Computed values

Q: What does HSE give for substitutional In on the Si site (In<sub>Si</sub>) in ZnSiO<sub>3</sub> (Pnma) (with 25% indium)?
A: The calculated maximum gap around the Fermi energy is 2.360 eV, the calculated energy gap between occupied and unoccupied states is 1.529 eV, the net magnetic moment of the simulation cell (spin only) is 1 μ_B and the largest atomic spin magnetic moment is 0.438 μ_B.

Task: estimate the HSE result for substitutional Cl on the O site (Cl<sub>O</sub>) (site 3 of 4) in Ag<sub>2</sub>CuAsO<sub>4</sub> (P1) (on 1 of 16 sublattice sites) (remark: doubtful).
Answer: calculated maximum gap around the Fermi energy 1.530 eV

Task: estimate the PBEsol+D3(BJ) result for CsSrBiBr6 (P312).
Answer: calculated maximum gap around the Fermi energy 3.626 eV and calculated energy gap between occupied and unoccupied states 3.626 eV

Q: What does r²SCAN give for CsH<sub>2</sub>N (P1)?
A: The calculated maximum gap around the Fermi energy is 2.354 eV and the calculated energy gap between occupied and unoccupied states is 2.354 eV.

Q: What does HISS give for substitutional Cs on the Fr site (Cs<sub>Fr</sub>) in FrLiMgTe<sub>2</sub> (I-4m2) (on 1 of 5 sublattice sites)?
A: The calculated maximum gap around the Fermi energy is 3.507 eV and the calculated energy gap between occupied and unoccupied states is 3.507 eV.

Task: estimate the HSE result for Ga5AlAs4Sb2 (Pmm2).
Answer: calculated maximum gap around the Fermi energy 0.996 eV and calculated energy gap between occupied and unoccupied states 0.996 eV

Task: estimate the HSEsol result for Ga<sub>2</sub>S<sub>2</sub>Te (I4<sub>1</sub>md).
Answer: calculated maximum gap around the Fermi energy 2.965 eV and calculated energy gap between occupied and unoccupied states 2.965 eV

Q: What does r²SCAN give for a neutral As monovacancy (V<sub>As</sub>) in CdIn<sub>2</sub>SiAs<sub>4</sub> (I-42m) (supercell of 32 atoms)?
A: The calculated maximum gap around the Fermi energy is 0.399 eV and the calculated energy gap between occupied and unoccupied states is 0.000 eV.